DFT results

- amorphous 2:1:1 indium-gallium-zinc oxide, O atom (bonded to 3 In and 1 Ga; 3.07 Å from the defect) at interstitial H (charge -1; as a hydroxyl; nearest metals In at 2.7 Å, In at 2.8 Å, In at 2.9 Å, Ga at 2.9 Å and Ga at 2.9 Å): DFT (r2SCAN) (remark: not checked against measurements; a learned potential made the glass; metals trap two of the electrons, and in HSE06 such forms are almost never as stable as charge +1; includes a lasting rearrangement of the glass; without the cell's charged background, about 0.2 eV higher per unit of positive charge; with the core hole its sign may differ) initial-state oxygen 1s core-electron binding energy minus its mean value in the film without defects 0.37 eV, initial-state contribution to the O 1s binding energy shift, referenced to the same atom with no defect present -0.01 eV
- amorphous In-Ga-Zn oxide (In:Ga:Zn = 3:1:2), O atom (bonded to 2 In and 2 Zn; 3.62 Å from the defect) at an O vacancy holding one H (charge +1; as H on metal; the missing O was bonded to 2 In, 1 Ga and 1 Zn; nearest metals In at 2.0 Å, In at 2.2 Å, Ga at 2.3 Å, Zn at 2.9 Å and Ga at 3.3 Å): DFT (r2SCAN) (remark: not checked against measurements; a learned potential made the glass; without the cell's charged background, about 0.2 eV higher per unit of positive charge; with the core hole its sign may differ) initial-state oxygen 1s core-electron binding energy minus its mean value in the film without defects 0.17 eV, initial-state contribution to the O 1s binding energy shift, referenced to the same atom with no defect present -0.30 eV
- amorphous gallium zinc oxide with an atomic Ga:Zn ratio of 1:5, O atom (bonded to 1 Ga and 3 Zn; 3.94 Å from the defect) at interstitial H (charge +1; as a hydroxyl; nearest metals Zn at 2.3 Å, Zn at 2.4 Å, Zn at 2.5 Å, Zn at 2.7 Å and Zn at 2.7 Å): DFT (r2SCAN) (remark: not checked against measurements; a learned potential made the glass; includes a lasting rearrangement of the glass; without the cell's charged background, about 0.2 eV higher per unit of positive charge; with the core hole its sign may differ) initial-state oxygen 1s core-electron binding energy minus its mean value in the film without defects 0.37 eV, initial-state contribution to the O 1s binding energy shift, referenced to the same atom with no defect present -0.11 eV
- amorphous 4:2:3 indium-gallium-zinc oxide, O atom (bonded to 1 In, 1 Ga and 1 Zn; 3.18 Å from the defect) at an O vacancy holding one H (charge +1; as H on metal; the missing O was bonded to 1 In, 1 Ga and 2 Zn; nearest metals Zn at 1.9 Å, Zn at 2.0 Å, Ga at 2.9 Å, Ga at 3.0 Å and In at 3.7 Å): DFT (r2SCAN) (remark: not checked against measurements; a learned potential made the glass; includes a lasting rearrangement of the glass; without the cell's charged background, about 0.2 eV higher per unit of positive charge; with the core hole its sign may differ) initial-state oxygen 1s core-electron binding energy minus its mean value in the film without defects -0.28 eV, initial-state contribution to the O 1s binding energy shift, referenced to the same atom with no defect present 0.23 eV
- amorphous In-Ga-Zn oxide (In:Ga:Zn = 10:1:1), O atom (bonded to 4 In; 3.39 Å from the defect) at interstitial H (charge -1; as a hydroxyl; nearest metals In at 2.6 Å, Ga at 2.7 Å, In at 2.7 Å, In at 2.7 Å and In at 2.8 Å): DFT (r2SCAN) (remark: not checked against measurements; a learned potential made the glass; it may ionize in a larger cell; metals trap two of the electrons, and in HSE06 such forms are almost never as stable as charge +1; without the cell's charged background, about 0.2 eV higher per unit of positive charge; with the core hole its sign may differ) initial-state oxygen 1s core-electron binding energy minus its mean value in the film without defects 0.51 eV, initial-state contribution to the O 1s binding energy shift, referenced to the same atom with no defect present 0.20 eV
- amorphous 5:1:6 indium-gallium-zinc oxide, O atom (of a hydroxyl; neighbours In at 2.15 Å (which has 6 O), In at 2.19 Å (6 O), In at 2.37 Å (5 O); H at 0.971 Å; 0.97 Å from the defect) at interstitial H (charge +1; as a hydroxyl; nearest metals In at 2.6 Å, In at 2.6 Å, In at 2.7 Å, In at 2.8 Å and Zn at 3.5 Å): DFT (r2SCAN) (remark: not checked against measurements; a learned potential made the glass; includes a lasting rearrangement of the glass; without the cell's charged background, about 0.2 eV higher per unit of positive charge; with the core hole its sign may differ) initial-state oxygen 1s core-electron binding energy minus its mean value in the film without defects 0.91 eV, initial-state contribution to the O 1s binding energy shift, referenced to the same atom with no defect present 1.26 eV
- InGaZnO₄ in the amorphous state, O atom (bonded to 3 In; 2.85 Å from the defect) at an O vacancy holding two H (charge 0; as two H on metals; the missing O was bonded to 1 In, 1 Ga and 1 Zn; nearest metals Ga at 1.9 Å, Zn at 2.3 Å, In at 2.5 Å, Ga at 2.8 Å and Ga at 3.1 Å): DFT (r2SCAN) (remark: not checked against measurements; a learned potential made the glass; includes a lasting rearrangement of the glass; with the core hole its sign may differ) initial-state oxygen 1s core-electron binding energy minus its mean value in the film without defects -0.47 eV, initial-state contribution to the O 1s binding energy shift, referenced to the same atom with no defect present 0.06 eV
- amorphous In-Ga-Zn oxide (In:Ga:Zn = 4:1:1), O atom (bonded to 3 In; 2.69 Å from the defect) at an O vacancy holding one H (charge +1; as H on metal; the missing O was bonded to 2 In and 1 Ga; nearest metals In at 2.0 Å, In at 2.2 Å, Ga at 2.9 Å, In at 3.3 Å and In at 3.9 Å): DFT (r2SCAN) (remark: not checked against measurements; a learned potential made the glass; includes a lasting rearrangement of the glass; without the cell's charged background, about 0.2 eV higher per unit of positive charge; with the core hole its sign may differ) initial-state oxygen 1s core-electron binding energy minus its mean value in the film without defects 0.03 eV, initial-state contribution to the O 1s binding energy shift, referenced to the same atom with no defect present 0.16 eV
- amorphous 1:1:2 indium-gallium-zinc oxide, O atom (bonded to 1 Ga and 2 Zn; to 1 In, 1 Ga and 2 Zn without the defect; 2.75 Å from the defect) at interstitial H (charge -1; as H on metal; nearest metals Zn at 1.7 Å, In at 1.9 Å, Zn at 2.7 Å, Ga at 2.9 Å and Zn at 3.4 Å): DFT (r2SCAN) (remark: not checked against measurements; a learned potential made the glass; usually not the lowest form at this charge; includes a lasting rearrangement of the glass; without the cell's charged background, about 0.2 eV higher per unit of positive charge; with the core hole its sign may differ) initial-state oxygen 1s core-electron binding energy minus its mean value in the film without defects 0.09 eV, initial-state contribution to the O 1s binding energy shift, referenced to the same atom with no defect present -0.17 eV
- amorphous indium gallium oxide with an atomic In:Ga ratio of 1:2, O atom (bonded to 1 In and 2 Ga; to 3 Ga without the defect; 3.78 Å from the defect) at an O vacancy (charge 0; the missing O was bonded to 4 Ga; nearest metals Ga at 1.8 Å, Ga at 2.1 Å, Ga at 2.3 Å, Ga at 2.3 Å and Ga at 3.2 Å): DFT (r2SCAN) (remark: not checked against measurements; a learned potential made the glass; with the core hole its sign may differ) initial-state oxygen 1s core-electron binding energy minus its mean value in the film without defects -0.12 eV, initial-state contribution to the O 1s binding energy shift, referenced to the same atom with no defect present -0.21 eV
- amorphous 2:3:1 indium-gallium-zinc oxide, O atom (bonded to 1 In and 2 Ga; 2.80 Å from the defect) at an O vacancy (charge 0; the missing O was bonded to 1 In and 2 Ga; nearest metals Ga at 1.5 Å, Ga at 1.5 Å, In at 2.3 Å, Ga at 2.7 Å and Ga at 3.5 Å): DFT (r2SCAN) (remark: not checked against measurements; a learned potential made the glass; with the core hole its sign may differ) initial-state oxygen 1s core-electron binding energy minus its mean value in the film without defects -0.15 eV, initial-state contribution to the O 1s binding energy shift, referenced to the same atom with no defect present 0.06 eV
- amorphous indium gallium oxide with an atomic In:Ga ratio of 1:5, O atom (bonded to 2 In and 2 Ga; 3.91 Å from the defect) at interstitial H (charge -1; as H on metal; nearest metals Ga at 1.5 Å, Ga at 2.5 Å, In at 2.5 Å, Ga at 3.0 Å and Ga at 3.2 Å): DFT (r2SCAN) (remark: not checked against measurements; a learned potential made the glass; usually not the lowest form at this charge; includes a lasting rearrangement of the glass; without the cell's charged background, about 0.2 eV higher per unit of positive charge; with the core hole its sign may differ) initial-state oxygen 1s core-electron binding energy minus its mean value in the film without defects 0.08 eV, initial-state contribution to the O 1s binding energy shift, referenced to the same atom with no defect present -0.10 eV
- amorphous 1:2:1 indium-gallium-zinc oxide, O atom (bonded to 2 Ga and 1 Zn; 3.49 Å from the defect) at interstitial H (charge -1; as a hydroxyl; nearest metals Ga at 2.5 Å, Ga at 2.6 Å, Ga at 2.6 Å, In at 2.7 Å and Ga at 3.4 Å): DFT (r2SCAN) (remark: not checked against measurements; a learned potential made the glass; metals trap two of the electrons, and in HSE06 such forms are almost never as stable as charge +1; includes a lasting rearrangement of the glass; without the cell's charged background, about 0.2 eV higher per unit of positive charge; with the core hole its sign may differ) initial-state oxygen 1s core-electron binding energy minus its mean value in the film without defects 0.04 eV, initial-state contribution to the O 1s binding energy shift, referenced to the same atom with no defect present -0.12 eV
- amorphous 1:1:4 indium-gallium-zinc oxide, O atom (bonded to 2 In and 2 Zn; 2.91 Å from the defect) at an O vacancy (charge 0; the missing O was bonded to 1 In, 1 Ga and 2 Zn; nearest metals Ga at 1.6 Å, Zn at 1.7 Å, In at 2.4 Å, Zn at 2.6 Å and Zn at 3.3 Å): DFT (r2SCAN) (remark: not checked against measurements; a learned potential made the glass; with the core hole its sign may differ) initial-state oxygen 1s core-electron binding energy minus its mean value in the film without defects 0.19 eV, initial-state contribution to the O 1s binding energy shift, referenced to the same atom with no defect present 0.23 eV
- amorphous 2:2:1 indium-gallium-zinc oxide, O atom (bonded to 1 In, 2 Ga and 1 Zn; 2.42 Å from the defect) at interstitial H (charge -1; as H on metal; nearest metals Ga at 1.7 Å, Zn at 1.7 Å, In at 3.0 Å, Ga at 3.0 Å and In at 3.2 Å): DFT (r2SCAN) (remark: not checked against measurements; a learned potential made the glass; usually not the lowest form at this charge; includes a lasting rearrangement of the glass; without the cell's charged background, about 0.2 eV higher per unit of positive charge; with the core hole its sign may differ) initial-state oxygen 1s core-electron binding energy minus its mean value in the film without defects -0.45 eV, initial-state contribution to the O 1s binding energy shift, referenced to the same atom with no defect present -0.04 eV
- amorphous 1:3:2 indium-gallium-zinc oxide, O atom (bonded to 1 In and 2 Ga; 3.55 Å from the defect) at an O vacancy (charge +2; the missing O was bonded to 2 In and 1 Zn; nearest metals In at 2.2 Å, In at 2.5 Å, Zn at 2.7 Å, Ga at 3.4 Å and Ga at 3.5 Å): DFT (r2SCAN) (remark: not checked against measurements; a learned potential made the glass; includes a lasting rearrangement of the glass; without the cell's charged background, about 0.2 eV higher per unit of positive charge; with the core hole its sign may differ) initial-state oxygen 1s core-electron binding energy minus its mean value in the film without defects 0.19 eV, initial-state contribution to the O 1s binding energy shift, referenced to the same atom with no defect present 0.19 eV
- amorphous 2:1:2 indium-gallium-zinc oxide, O atom (bonded to 2 In and 2 Zn; 2.90 Å from the defect) at interstitial H (charge -1; as H on metal; nearest metals Zn at 1.6 Å, Ga at 1.8 Å, In at 3.0 Å, Zn at 3.5 Å and In at 3.5 Å): DFT (r2SCAN) (remark: not checked against measurements; a learned potential made the glass; usually not the lowest form at this charge; includes a lasting rearrangement of the glass; without the cell's charged background, about 0.2 eV higher per unit of positive charge; with the core hole its sign may differ) initial-state oxygen 1s core-electron binding energy minus its mean value in the film without defects -0.19 eV, initial-state contribution to the O 1s binding energy shift, referenced to the same atom with no defect present 0.18 eV
- amorphous 1:4:1 indium-gallium-zinc oxide, O atom (bonded to 1 In and 2 Ga; 2.91 Å from the defect) at interstitial H (charge +1; as a hydroxyl; nearest metals Ga at 2.5 Å, In at 2.7 Å, Ga at 2.8 Å, In at 3.1 Å and Ga at 3.2 Å): DFT (r2SCAN) (remark: not checked against measurements; a learned potential made the glass; without the cell's charged background, about 0.2 eV higher per unit of positive charge; with the core hole its sign may differ) initial-state oxygen 1s core-electron binding energy minus its mean value in the film without defects 0.34 eV, initial-state contribution to the O 1s binding energy shift, referenced to the same atom with no defect present 0.08 eV
- amorphous indium zinc oxide with an atomic In:Zn ratio of 1:2, O atom (bonded to 1 In and 4 Zn; to 2 In and 3 Zn without the defect; 2.77 Å from the defect) at interstitial H (charge -1; as H on metal; nearest metals In at 1.9 Å, In at 1.9 Å, In at 3.1 Å, Zn at 3.1 Å and Zn at 3.2 Å): DFT (r2SCAN) (remark: not checked against measurements; a learned potential made the glass; usually not the lowest form at this charge; without the cell's charged background, about 0.2 eV higher per unit of positive charge; with the core hole its sign may differ) initial-state oxygen 1s core-electron binding energy minus its mean value in the film without defects 0.25 eV, initial-state contribution to the O 1s binding energy shift, referenced to the same atom with no defect present -0.39 eV
- Ga₂O₃ in the amorphous state, O atom (bonded to 3 Ga; 2.68 Å from the defect) (the lower in shift of 2 such) at an O vacancy holding one H (charge -1; as H on metal; the missing O was bonded to 3 Ga; nearest metals Ga at 1.1 Å, Ga at 1.6 Å, Ga at 2.5 Å, Ga at 3.1 Å and Ga at 3.4 Å): DFT (r2SCAN) (remark: not checked against measurements; a learned potential made the glass; metals trap two of the electrons, and in HSE06 such forms are almost never as stable as charge +1; without the cell's charged background, about 0.2 eV higher per unit of positive charge; with the core hole its sign may differ) initial-state oxygen 1s core-electron binding energy minus its mean value in the film without defects -0.36 eV, initial-state contribution to the O 1s binding energy shift, referenced to the same atom with no defect present -0.57 eV
- amorphous 2:1:3 indium-gallium-zinc oxide, O atom (bonded to 1 In, 1 Ga and 1 Zn; to 1 In, 1 Ga and 2 Zn without the defect; 1.76 Å from the defect) at an O vacancy (charge +2; the missing O was bonded to 2 In, 1 Ga and 1 Zn; nearest metals In at 2.2 Å, Ga at 2.3 Å, In at 2.3 Å, Zn at 2.9 Å and Zn at 3.4 Å): DFT (r2SCAN) (remark: not checked against measurements; a learned potential made the glass; includes a lasting rearrangement of the glass; without the cell's charged background, about 0.2 eV higher per unit of positive charge; with the core hole its sign may differ) initial-state oxygen 1s core-electron binding energy minus its mean value in the film without defects 0.17 eV, initial-state contribution to the O 1s binding energy shift, referenced to the same atom with no defect present 0.06 eV
- amorphous 5:1:3 indium-gallium-zinc oxide, O atom (bonded to 2 In and 2 Zn; 3.78 Å from the defect) at an O vacancy (charge 0; the missing O was bonded to 1 Ga and 2 Zn; nearest metals Ga at 1.6 Å, Zn at 1.7 Å, Zn at 1.7 Å, Zn at 3.0 Å and Zn at 3.2 Å): DFT (r2SCAN) (remark: not checked against measurements; a learned potential made the glass; with the core hole its sign may differ) initial-state oxygen 1s core-electron binding energy minus its mean value in the film without defects -0.22 eV, initial-state contribution to the O 1s binding energy shift, referenced to the same atom with no defect present -0.03 eV
- In₂O₃ in the amorphous state, O atom (bonded to 3 In; 3.22 Å from the defect) at an O vacancy (charge +2; the missing O was bonded to 3 In; nearest metals In at 2.2 Å, In at 2.6 Å, In at 2.7 Å, In at 3.4 Å and In at 3.7 Å): DFT (r2SCAN) (remark: not checked against measurements; a learned potential made the glass; includes a lasting rearrangement of the glass; without the cell's charged background, about 0.2 eV higher per unit of positive charge; with the core hole its sign may differ) initial-state oxygen 1s core-electron binding energy minus its mean value in the film without defects 0.29 eV, initial-state contribution to the O 1s binding energy shift, referenced to the same atom with no defect present 0.26 eV
- amorphous In-Zn oxide (In:Zn = 1:3), O atom (bonded to 1 In and 3 Zn; 3.80 Å from the defect) at interstitial H (charge -1; as H on metal; nearest metals Zn at 1.6 Å, Zn at 1.8 Å, In at 2.2 Å, Zn at 2.6 Å and Zn at 3.4 Å): DFT (r2SCAN) (remark: not checked against measurements; a learned potential made the glass; usually not the lowest form at this charge; includes a lasting rearrangement of the glass; without the cell's charged background, about 0.2 eV higher per unit of positive charge; with the core hole its sign may differ) initial-state oxygen 1s core-electron binding energy minus its mean value in the film without defects -0.39 eV, initial-state contribution to the O 1s binding energy shift, referenced to the same atom with no defect present -0.18 eV